clean Si(111)-2×2 with adatoms, band of the rock of PH2 bonded to Si (one mode per cell) at the reacting site after the step PH3(g) → PH2* + H* (at an adatom and the nearest rest atom (bare Si and bare Si)), 1.5 nm² cell
functional: rev-vdW-DF2
remark: the product may have lower forms
harmonic frequency: 666 cm⁻¹

hydroxylated m-HfO2(001) surface at a bridging OH coverage of 7.6 nm⁻², band of the Si-O stretch of O bonded to two Hf and Si (mixed with the skeletal bend at Si bonded to three C and O; one mode per cell) at the reacting site after the step O-H* + SiMe3(NMe2) → O-SiMe3* + HNMe2, A_cell = 1.1 nm²
functional: rev-vdW-DF2
remark: such values missed their lab check in r2SCAN+rVV10; the product may have lower forms
harmonic frequency: 859 cm⁻¹

(0001) surface of β-Si3N4 bearing 6.0 NH2 and 6.0 NH per square nanometer, band of the bend of NH bonded to two Si (the lower in wavenumber of 2 such; one mode per cell) at the reacting site before the step N-H* + Hf(NMe2)4 → N-Hf(NMe2)3* + HNMe2, A_cell = 1.5 nm²
functional: GGA-PBEsol
remark: such values missed their lab check in r2SCAN+rVV10
harmonic frequency: 821 cm⁻¹

a-SiO2 (4.1 OH/nm²), loss peak (mostly the O-H stretch of hydrogen-bonded OH bonded to Hf and Si) in the infrared difference spectrum (after less before, reacting groups only, field normal to the surface, 20 cm-1 line width) of the step O-H* + O-HfCl3* → (O)2HfCl2* + HCl (earlier: HfCl4 binds at O-H and loses Cl as HCl), A_cell = 1.5 nm²
functional: r2SCAN+rVV10
remark: such values missed their lab check in r2SCAN+rVV10; one small patch, and a learned potential made the glass; the product may have lower forms
harmonic frequency: 3461 cm⁻¹

hydroxylated α-Al2O3(0001) slab bearing 15.3 bridging OH per square nanometer of surface, band of the Al-O stretch of OH bonded to two Al (mixed with the motion of the slab's own bonds; 3 modes per cell) at the reacting site after the step O-H* + HfCl4 → O-HfCl3* + HCl, A_cell = 1.4 nm²
functional: r2SCAN+rVV10
remark: such values missed their lab check in r2SCAN+rVV10; the product may have lower forms; less sure, as it couples to atoms that were held
intensity-weighted harmonic frequency ΣI_iω_i/ΣI_i: 699 cm⁻¹

4H-silicon carbide, C–H complex (C(i)–H(i)), 4H polytype, charge +1, Cs symmetry, local vibrational mode: the highest of 6, mainly a stretch of C-H
functional: PBEsol at r2SCAN's lattice
harmonic vibrational frequency: 2799 cm⁻¹